HSE06 predicts that Pd(Al) (12-fold site) in Fe5Al8 [#217] (1 in 16) has a density of states within about 0.4 eV of the Fermi level of 0.231 states/eV per atom, a spin polarisation near the Fermi level of -19.27 % and a largest spin moment on one atom of 2.686 μB.
r2SCAN gives Ga substituting for Ag in φ-AgIn2 [I4/mcm] (1 in 8) a density of states within about 0.4 eV of the Fermi level of 0.350 states/eV per atom.
r2SCAN-L gives Sn(Nb) (12-fold site) in Nb5Te4 [#87] (1 in 15) a density of states within about 0.4 eV of the Fermi level of 0.575 states/eV per atom.
r2SCAN+SOC predicts that Ti3PtC2 [#194] has a density of states within about 0.4 eV of the Fermi level of 0.502 states/eV per atom.